First-principles data

Calculations on chalcopyrite zinc tin diarsenide with RPBE yield an elastic constant C33 of 75.7 GPa, an elastic constant C44 of 38.0 GPa and an elastic constant C66 of 37.8 GPa.
Calculations on alpha-CsCl (space group Pm-3m) with r²SCAN+D4 yield an elastic constant C33 of 38.1 GPa, an elastic constant C44 of 9.8 GPa and an elastic constant C66 of 9.8 GPa. As measured, it has a C44 of 8.04 GPa (CsCl type, single crystal, 298 K).